polar orthorhombic HfO$_{2}$ (Pca2$_{1}$), substitutional Ta impurity at the Hf site complexed with a substitutional La impurity at the Hf site (Ta$_{Hf}$–La$_{Hf}$), charge +1, spin 1/2, about C1 symmetry, nucleus: Hf with 7 O at 2.02 to 2.24 Å, 2.09 Å from the atom with the most spin | DD-PBE0 on HSE06 geometries (remark: a lower, rearranged state exists; the electron may be partly the host's own; the isotropic part lacks core polarization) | isotropic hyperfine coupling constant of ¹⁷⁷Hf: -24.2 MHz | dipolar ¹⁷⁷Hf hyperfine coupling constant T (A∥ = a$_{iso}$ + 2T): -0.86 MHz